DFT results

Compound & Symmetry & Case & Theory & Remark & Result \\
\hline
α-cristobalite SiO$_2$(101) with a single-silanol density of 4.9 nm⁻² & - & band of the bend of CH bonded to two C and Hf (mixed with the C-C stretch of CH bonded to two C and Hf; the highest in wavenumber of 6 such; 4 modes per cell) at the reacting site after the step O-H* + HfCp2Cl2 → O-Hf(C5H5)2Cl* + HCl, 1.6 nm² per periodic cell & PBEsol & not checked against measurements; the product may have lower forms; rough, from few k-points & infrared intensity (per cell, summed over both in-plane directions) 17 km/mol \\
a-In-Ga-Mg-O (In:Ga:Mg = 1:1:1) containing an H_i defect & - & -1 charge, hydroxyl H on an O linked to Mg at 2.02, 2.04 Å, next O at 2.19 Å from H & r2SCAN & a learned potential made the glass; this method's wavenumbers just missed their lab check & harmonic O-H stretch wavenumber 3710 cm-1; O-H bond length 0.966 Å; Bader charge of H 0.57 e \\
transition state for the gas-phase protolysis reaction GeCl$_3$OCH$_3$ + CH$_3$OH → GeCl$_2$(OCH$_3$)$_2$ + HCl & - & on the singlet potential energy surface & ωB97X-D3(BJ) & - & H-Cl distance (forming bond) 1.66 Å; H-Cl Mayer bond order (forming bond) 0.41 \\
amorphous Ta2O5 with 4.7 OH per nm² & - & reaction O-Ti(OiPr)3* + H2O → O-Ti(OH)(OiPr)2* + iPrOH (co-reactant's ligand exchange; following O-H* + Ti(OiPr)4 → O-Ti(OiPr)3* + iPrOH; the grafted Ti is bonded to two O and one OH of the surface), 1.27 nm² cell & r2SCAN+rVV10 & this method missed its lab check on barriers; one patch of a glass that a learned potential made; the barrier may be largely the molecule's release from another site & activation barrier (from the adsorbed state) 0.92 eV; transition-state energy (relative to the separated reactants) 0.18 eV; reverse barrier (from the adsorbed products) 0.04 eV \\
ligand exchange reaction [Pt(C$_3$H$_4$N$_2$)(H$_2$O)$_3$]²⁺ + C$_3$H$_4$N$_2$ → [Pt(C$_3$H$_4$N$_2$)$_2$(H$_2$O)$_2$]²⁺ + H$_2$O in water & - & ligand, in any protonation state: imidazole & LC-ωPBE-D3(BJ)/SMD//B3LYP-D4 with no outer waters & the same calculation in ωB97M-V/SMD missed its lab check; the method's mean absolute error on like measurements is 10.4 log units & log10 of the binding constant at 25 °C 16.7 \\
wurtzite ZnO(0001) with a bridging hydroxyl coverage of 5.6 OH/nm² & - & reaction O-InMe(dmp)* + H2O → O-In(OH)(dmp)* + CH4 (co-reactant's ligand exchange; following O-H* + InMe2(dmp) → O-InMe(dmp)* + CH4; the grafted In is bonded to one O and one OH of the surface; dmp = 3-dimethylaminopropyl), in-plane supercell area 1.08 nm² & transition-state theory on HSE06-D3(BJ)//r2SCAN+rVV10 & r2SCAN+rVV10 missed its lab check on barriers; a higher saddle may lie on the way; other bonds change too; the polar slab has an unscreened field; the reference surface relaxed to a lower form & log10 of the rate of crossing the barrier in s⁻¹ (from the gas at 1 Torr, per free site, 200 °C) -4.1; log10 of the rate of crossing the barrier in s⁻¹ (from the gas at 1 Torr, per free site, 300 °C) -3.0; log10 of the rate of crossing the barrier in s⁻¹ (from the gas at 1 Torr, per free site, 400 °C) -2.2; log10 of the rate constant of crossing the barrier in s⁻¹ (from the adsorbed state, 100 °C) -6.9; log10 of the rate constant of crossing the barrier in s⁻¹ (from the adsorbed state, 200 °C) -2.6; log10 of the rate constant of crossing the barrier in s⁻¹ (from the adsorbed state, 300 °C) 0.3 \\
Al$_2$MgO$_4$ spinel & Fd$\bar{3}$m & Pt substitutional on Mg & r2SCAN with HSE06 band edges & spin-orbit coupling matters here, and is left out; less sure for a partly filled d or f shell; the host's gap may be too narrow & transition level above valence band (-1/-2) 4.94 eV; transition level below conduction band (-1/-2) 2.24 eV \\
the first intermediate in the aqueous cleavage of the Si-Si bond of SiH(OH)-Si on an edge of a ten-atom cage cut from silicon and capped with H, as on a (100) face (a cluster model of silicon) by NH2O⁻ & - & 3 further explicit waters, etchant at 1 mol/L, associative path; at this point: adduct & ωB97M-V/SMD//B3LYP-D4 & - & Si-Si Wiberg bond order (bond to the leaving group) 0.88; intrinsic atomic orbital charge on the central Si 0.95 e; intrinsic atomic orbital charge on the leaving Si -0.06 e \\
4H-SiC & - & Ca substitutional on C, 4H, h-site C, charge +3, 1 unpaired electron, Ca off-site, no free-carrier scattering, direction-averaged & r2SCAN + T-matrix and Boltzmann transport & this method missed its lab check on dopants that give free carriers; the defect's scattering is probably a little low; leaves out scattering by the defect's spin or reorientation; may not be converged in the phonon mesh; rough, as it's largely extrapolated to long waves; rough, as its electronic state depends on the k-points & lattice thermal conductivity at 300 K (1e21 defects/cm³) 47.4 W/(m K) \\
Br-covered Nb(110) at a coverage of 13.0 Br atoms/nm², starting from the clean surface & - & 0.92 nm² slab cell & r2SCAN+rVV10 & a rebuilt layer, which a real surface needn't reach; this method missed its lab check on level shifts & work function 5.01 eV; change in work function from the unmodified surface 0.32 eV \\
reconstructed bare monoclinic HfO$_2$(001) with O then replaced by S at 11.4 per nm² & - & recoil ejection of Hf from the surface, Hf launched straight out along the surface normal, 2×Hf-O + 5×Hf-S bonds, 1.36 Å under the highest atom, A = 1.06 nm², T = 0 K & PBEsol on r2SCAN geometries & not checked against measurements & frozen-atom removal energy (to take neutral Hf far away with every atom frozen) 17.85 eV \\
amorphous indium zinc oxide with an atomic In:Zn ratio of 2:1 & - & O atom (bonded to 2 In and 2 Zn; 3.50 Å from the defect) at an O vacancy (charge 0; the missing O was bonded to 3 In and 1 Zn; nearest metals In at 1.7 Å, In at 2.2 Å, Zn at 2.3 Å, In at 2.7 Å and Zn at 3.4 Å) & LAK on r2SCAN geometries & such values missed their lab check; a learned potential made the glass; it may ionize in a larger cell & quadrupole coupling C_Q of ¹⁷O -1.00 MHz \\
one F atom replacing one O atom in amorphous In-Ga-Zn oxide (In:Ga:Zn atomic ratio 1:1:4) & - & O site, d(Ga–O) = 1.85, 1.85 Å and d(Zn–O) = 1.92 Å in the defect-free cell & DD-PBE0 & a learned potential made the glass; not checked against measurements; one site in one model & Fermi level, counted upwards from the conduction band minimum, at which the ion takes two electrons and parts into a neutral O vacancy and a distant ion (charge +1) 0.31 eV \\
zinc-blende GaP & F-43m & Ir on Ga's site, net spin 3 μB at charge -1 and 2 μB at charge -2 & HISS & the spin is unsure & mass-weighted displacement ΔQ between the charge states (-1/-2) 2.64 amu^½ Å; largest displacement of an atom between the charge states (-1/-2) 0.14 Å \\
a free-standing (010) film of 12 cation layers cut from θ (C2/m) Al2O3 & - & indexed on a 11.8 × 2.9 × 5.6 Å cell, bare & r2SCAN+rVV10 & this method missed its lab check & change from the bulk in the spacing between cation layers 1 and 2 (counted from the surface, mean of both faces) 13.9 %; change from the bulk in the spacing between cation layers 2 and 3 (counted from the surface, mean of both faces) -3.4 %; change from the bulk in the spacing between cation layers 3 and 4 (counted from the surface, mean of both faces) 1.7 %; change from the bulk in the spacing between cation layers 4 and 5 (counted from the surface, mean of both faces) -0.8 %; change from the bulk in the spacing between cation layers 5 and 6 (counted from the surface, mean of both faces) 0.4 %; change from the bulk in the spacing between cation layers 6 and 7 (counted from the surface, mean of both faces) -0.3 % \\
surface reaction SiF$_2$I_ads → SiFI_ads + F_ads on CoSi$_2$(110), Co/Si termination & - & - & rev-vdW-DF2 & - & F-Si distance in the transition state (breaking bond) 2.48 Å; magnitude of the transition state's imaginary frequency (rigid slab) 29 cm-1; net Bader charge on the adsorbate in the transition state -0.58 e; zero-point correction to the forward barrier -0.03 eV \\